Simulation summary

compound  space group  case  theory  remark  result
AuKRbAs  P2$_1$/m  -1.5% biaxial strain parallel to (010)  r²SCAN  doubtful  average high-frequency dielectric constant 6.171; mean long-wavelength refractive index 2.484
Mg3Zn2Se2Te3  R3m  +2% biaxial strain in the (10-10) plane  GGA-PBEsol  doubtful  average high-frequency dielectric constant 6.629; mean long-wavelength refractive index 2.575
AlGa$_5$P$_6$  P3m1  -  SG4  -  average high-frequency dielectric constant 10.29; mean long-wavelength refractive index 3.208; birefringence (n$_e$ − n$_o$) -0.016
PbBaC$_4$N$_4$S$_4$  C2  -  r²SCAN  -  average high-frequency dielectric constant 3.955; mean long-wavelength refractive index 1.989